KCaI<sub>2</sub>Br [P1], (001) biaxial strain, ε = +2% by DFT (PBEsol) -> cell volume per atom 41.4 Å³ per atom
TaTiRu<sub>3</sub> [Cmcm] by r²SCAN+SOC -> near-Fermi-level density of states (DOS, window half-width ≈ 0.2 eV) 0.411 states/eV per atom
Ni<sub>5</sub>Ge [C2/m] by MACE-MPA-0 (machine-learned potential) -> frequency of the lowest Γ-point optical mode (negative values denote imaginary frequencies) 133.1 cm-1
ZnAlBS<sub>4</sub> [I-4] by LDA+U -> cell volume per atom 17.6 Å³ per atom
YScIn2N4 [Pmm2] by evGW0@r²SCAN -> calculated minimum vertical band gap 2.447 eV
Sn<sub>2</sub>Si<sub>3</sub>C<sub>4</sub>Ge [R3m], at p = 1.5 GPa by HSE06 hybrid DFT -> calculated band gap E<sub>g</sub> 0.00 eV
BaZrSb<sub>2</sub>O<sub>8</sub> [P-3m1] by DFT-LDA (remark: without LO-TO splitting) -> highest phonon wavenumber at q = 0 (without LO–TO splitting) 932 cm-1
La<sub>2</sub>Pt<sub>2</sub>IBr [C2/m] by rev-vdW-DF2 (remark: doubtful) -> conduction-band effective mass 3.04 m₀
Ti<sub>2</sub>NbSi<sub>3</sub> [P-6m2] by MACE-MPA-0 (machine-learned potential) (remark: without LO-TO splitting) -> highest phonon wavenumber at q = 0 (without LO–TO splitting) 282 cm-1
ordered Ge<sub>0.75</sub>Si<sub>0.25</sub> [Pmma], (010) biaxial strain, ε = -1.5% by GFN1-xTB (tight binding) -> frequency of the lowest Γ-point optical mode (negative values denote imaginary frequencies) 50.97 cm-1
TaAu [P4/nmm] by DFT (PBEsol) -> ΔE<sub>f</sub> -0.10 eV/atom
KAlSeTe [I2<sub>1</sub>2<sub>1</sub>2<sub>1</sub>], uniaxially strained by +3.6% along [010] by DFT (PBEsol) (remark: without LO-TO splitting) -> highest phonon wavenumber at q = 0 (without LO–TO splitting) 374 cm-1
In<sub>2</sub>Ga<sub>2</sub>AlP<sub>5</sub> [R3m] by PET-MAD-S 1.6 (machine-learned potential) -> cell volume per atom 22.4 Å³ per atom
chalcopyrite ZnSiN<sub>2</sub> by PBEsol+U -> frequency of the lowest Γ-point optical mode (negative values denote imaginary frequencies) 185.1 cm-1, average high-frequency dielectric constant 5.057, directionally averaged long-wavelength refractive index 2.249, n<sub>e</sub> − n<sub>o</sub> -0.016; vs experimental value: ZnSiN2 (Pna21): refractive index 2.205 (film, at 676.4 nm, along c, TE max guided mode, assumed to be n_z)
NaBaLaI<sub>6</sub> [P3] by MACE-MPA-0 (machine-learned potential) (remark: without LO-TO splitting) -> highest phonon wavenumber at q = 0 (without LO–TO splitting) 108 cm-1
Na<sub>4</sub>BaSb<sub>2</sub> [R-3m] by DFT (PBEsol) -> frequency of the lowest Γ-point optical mode (negative values denote imaginary frequencies) 58.49 cm-1
Pb6HfO8 [Fm-3m] by HSE06 hybrid DFT -> ΔE<sub>f</sub> -1.34 eV/atom
2H-MoTe2 [P63/mmc], -1% uniaxial strain along [11-20] by PBEsol+DMFT -> highest long-lived on-site d-electron moment in the paramagnetic (PM) phase 0.062 μB, max. d-shell μ<sub>inst</sub> 1.784 μB
CoCu3 [R-3m] by DFT (PBEsol) -> C<sub>12</sub> 137.1 GPa, C<sub>13</sub> 106.9 GPa, C<sub>33</sub> 314.7 GPa, C<sub>44</sub> 59.24 GPa, maximum atom-resolved spin moment 1.576 μB, ν<sub>H</sub> 0.328
InAl2PAs2 [I-4m2], at 3 GPa by DFT-LDA -> calculated minimum vertical band gap 1.295 eV
CuInAl<sub>3</sub>GaO<sub>8</sub> [R3m], (0001) biaxial strain, ε = -0.5% by r2SCAN meta-GGA -> cell volume per atom 10.1 Å³ per atom
Mg<sub>5</sub>Zn<sub>2</sub>O<sub>7</sub> [I4/mmm], at p = 2.5 GPa by DFT (PBEsol) -> cell volume per atom 9.3 Å³ per atom
Ga<sub>2</sub>Al<sub>5</sub>P<sub>4</sub>Bi<sub>3</sub> [R3m] by PET-MAD-S 1.6 (machine-learned potential) -> C<sub>44</sub> 29.47 GPa, ν<sub>H</sub> 0.271, longitudinal acoustic velocity (polycrystalline average) 4.587 km/s, transverse acoustic velocity v<sub>T</sub> in polycrystalline form 2.569 km/s, Debye temperature from elastic wave velocities 291.1 K
Ta<sub>2</sub>BeNb<sub>3</sub> [R-3m] by HSE06 hybrid DFT -> K<sub>0</sub> 181 GPa